Task: estimate the r2SCAN+rVV10 result for TaMo2PtSe8 (P2/m).
Answer: volume 21.6 Å³ per atom